DFT results

clean (001)-oriented monoclinic HfO₂ surface, N atom (in C10H30N5Ta; bonded to 2 C and Ta, and to Hf of the surface; N-C 1.47 Å, N-Ta 2.32 Å, N-surface Hf 2.16 Å) of reacted Ta(NMe2)5 (split into C8H24N4Ta (on Hf and O) and C2H6N (on Hf)), coverage 0.95 per nm²; PBEsol ΔSCF on r2SCAN+rVV10 geometries (remark: not checked against measurements; the surface is metastable, as it has a lower form; includes a rearrangement of the slab; other products may be lower); N 1s binding energy shift with respect to N bonded to 2 C and Ta in gaseous pentakis(dimethylamido)tantalum, average of 5 such atoms: 0.66 eV
clean β-Si₃N₄(0001) slab, N atom (bonded to 2 C and Zr, and to Si of the surface; one of 3 alike) of intact adsorbed Zr(NMe2)4, coverage 0.67 per nm²; r2SCAN ΔSCF on r2SCAN+rVV10 geometries (remark: not checked against measurements; the surface is metastable, as it has a lower form; partly dissociated, with a bond stretched by over 18%); N 1s binding energy shift with respect to N bound to 2 C and one Zr in gas-phase TDMAZr: 1.79 eV; ΔEB(N 1s), initial-state part (vs. N bound to 2 C and Zr in gas-phase Zr(NMe2)4): 2.74 eV; final-state contribution to the N 1s core-level shift vs. N bonded to 2 C and Zr in gas-phase Zr(NMe2)4: -0.95 eV
hydroxylated anatase TiO₂(001) surface (4.7 terminal OH/nm²), N atom (bonded to 2 C and Hf, and to Ti of the surface; one of 2 alike) of intact adsorbed Hf(NMe2)4, coverage 0.78 per nm²; r2SCAN ΔSCF on r2SCAN+rVV10 geometries (remark: not checked against measurements; the real surface's full reconstruction is left out; at best metastable, as a reacted form is lower); N 1s core-level shift with respect to N bound to 2 C and Hf in gas-phase Hf(NMe2)4: 0.38 eV; N 1s binding-energy shift excluding final-state relaxation (reference: N bonded to 2 C and Hf in the gas-phase Hf(NMe2)4 precursor): 1.84 eV; electronic relaxation contribution to the nitrogen 1s core-electron binding energy shift relative to N bound to 2 C and Hf in gas-phase Hf[N(CH3)2]4: -1.46 eV
(101) surface of α-cristobalite SiO₂ with a single-silanol density of 4.9 nm⁻², N atom (in C4H13N2O3Si; bonded to 2 C and Si) of the adsorbed product of the step O-SiH(NMe2)2* + O3 → O-Si(NMe2)2(OOOH)* (earlier: SiH(NMe2)3 binds at O-H and loses NMe2 as HNMe2), coverage 0.61 per nm²; HSE06 ΔSCF on r2SCAN+rVV10 geometries (remark: not checked against measurements; the product may have lower forms); N 1s core-electron binding energy shift (ΔCEBE) from N attached to 2 C and one Si in gaseous (Me2N)3SiH: 0.57 eV